DFT results

crystal  system  method  remark  result
(111) surface of silicon with every outermost atom terminated by a single fluorine atom  etch step (*Si)3SiF + H2O(g) → (*Si)2SiF(OH) + *SiH (H2O breaking the Si-Si back bond), lateral cell size: 1.15 nm²  HSE06-D3(BJ)//r2SCAN+rVV10  not checked against measurements  ΔE_ads prior to reaction (< 0 when bound) -0.18 eV; ΔE_rxn from isolated reactants to product -0.16 eV
amorphous SiO2 surface with an OH density of 4.1 nm⁻²  etch step (*O)SiF3 + HCl(g) → *OH + SiClF3(g) (HCl breaking the last Si-O back bond; once the site has reacted with 2 HF), one Si at the site coordinated before the step to F at 1.56, 1.57 and 1.57 Å and O at 1.60 Å, 1.45 nm² simulation cell  RPBE//r2SCAN+rVV10  not checked against measurements; one patch of a glass that a learned potential made; one site of one small amorphous model; the surface is metastable, as it has a lower form  ΔE_ads before reaction (negative if bound) -0.04 eV; reaction energy from the separated reactants to the separated products 0.07 eV; ΔE (separated reactants → separated products, best site) -0.01 eV; final-state energy before desorption, relative to the separated reactants 0.13 eV
otherwise H-covered Si(001)-2×1  reaction SiH2Cl2(g) → SiHCl2* + H* (dissociative adsorption) at the two atoms of one dimer (bare Ge and bare Ge), 2.36 nm² cell  RPBE//r2SCAN+rVV10  not checked against measurements  adsorption energy of the reactant before it reacts (negative values mean binding) 0.12 eV; energy of reaction, from isolated reactants to product -1.01 eV